HISS run on diamond cubic Si (space group Fd3̄m, #227), substitutional selenium impurity paired with a substitutional platinum impurity (Se_{Si}–Pt_{Si}), net magnetization 0 μB (q = +2), 1 μB (q = +1) (remark: such values missed their lab check) finished: lattice relaxation energy in charge state +2, starting from the relaxed structure of charge state +1 = 0.15 eV, Huang–Rhys factor in charge state +2, starting from the geometry of charge state +1 = 7.2, ħΩ (charge +2, +2/+1 configuration coordinate) = 21 meV, lattice relaxation energy in charge state +1, starting from the relaxed structure of charge state +2 = 0.14 eV, Huang–Rhys factor in charge state +1, starting from the geometry of charge state +2 = 7.0, ħΩ (charge +1, +2/+1 configuration coordinate) = 21 meV
HISS run on C (space group Fd-3m), Pt on C's site, net spin 3 μB at charge -1 and 2 μB at charge -2 (remark: such values missed their lab check) finished: lattice relaxation energy in charge state -1, starting from the relaxed structure of charge state -2 = 0.22 eV, Huang–Rhys factor in charge state -1, starting from the geometry of charge state -2 = 7.6, ħΩ (charge -1, -1/-2 configuration coordinate) = 29 meV, lattice relaxation energy in charge state -2, starting from the relaxed structure of charge state -1 = 0.22 eV, Huang–Rhys factor in charge state -2, starting from the geometry of charge state -1 = 7.5, ħΩ (charge -2, -1/-2 configuration coordinate) = 30 meV
hybrid DFT (HSE06) run on alpha-Al₂O₃, lithium at the aluminum position (Li_{Al}), net magnetization 2 μB (q = +2), 1 μB (q = +1) (remark: from an extrapolated curve; such values missed their lab check) finished: lattice relaxation energy in charge state +2, starting from the relaxed structure of charge state +1 = 1.22 eV, Huang–Rhys factor in charge state +2, starting from the geometry of charge state +1 = 18
DD-r2SCAN run on alpha-quartz SiO₂, vacancy on the oxygen sublattice paired with germanium at the silicon position (V_{O}–Ge_{Si}), net magnetization 0 μB (q = 0), 1 μB (q = -1) (remark: the same atoms are lower as another defect; from an extrapolated curve; such values missed their lab check) finished: lattice relaxation energy in charge state -1, starting from the relaxed structure of charge state 0 = 2.29 eV, Huang–Rhys factor in charge state -1, starting from the geometry of charge state 0 = 87
DD-r2SCAN run on ZrSiO4 (space group I41/amd), N on O's site, net spin 1 μB at charge +2 and 0 μB at charge +1, in a metastable form at charge +2 (remark: one charge is never the lowest (negative U); the same atoms are lower as another defect; such values missed their lab check) finished: lattice relaxation energy in charge state +2, starting from the relaxed structure of charge state +1 = 1.43 eV, Huang–Rhys factor in charge state +2, starting from the geometry of charge state +1 = 28, ħΩ (charge +2, +2/+1 configuration coordinate) = 46 meV, lattice relaxation energy in charge state +1, starting from the relaxed structure of charge state +2 = 1.52 eV, Huang–Rhys factor in charge state +1, starting from the geometry of charge state +2 = 27, ħΩ (charge +1, +2/+1 configuration coordinate) = 50 meV
hybrid DFT (HSE06) run on monoclinic HfO₂ (space group P2₁/c, #14), tantalum at the hafnium position paired with barium at the hafnium position (Ta_{Hf}–Ba_{Hf}), net magnetization 0 μB (q = +1), 1 μB (q = 0) (remark: one charge is never the lowest (negative U); from an extrapolated curve; such values missed their lab check) finished: lattice relaxation energy in charge state +1, starting from the relaxed structure of charge state 0 = 2.49 eV, Huang–Rhys factor in charge state +1, starting from the geometry of charge state 0 = 52
HISS run on β-Ga₂O₃, vacancy on the oxygen sublattice paired with aluminum at the gallium position (V_{O}–Al_{Ga}), CN(Ga site) = 6 O at 2.00 Å on average, CN(O site) = 4 Ga at 2.01 Å on average, total moment 0 μ_B in the +2 charge state and 1 μ_B in the +1 charge state, using the metastable structure of the +1 charge state (remark: one charge is never the lowest (negative U); it has rearranged away from the named sites; the pair isn't bound at some charges; such values missed their lab check) finished: lattice relaxation energy in charge state +2, starting from the relaxed structure of charge state +1 = 1.29 eV, Huang–Rhys factor in charge state +2, starting from the geometry of charge state +1 = 37, ħΩ (charge +2, +2/+1 configuration coordinate) = 30 meV, ħΩ (charge +1, +2/+1 configuration coordinate) = 26 meV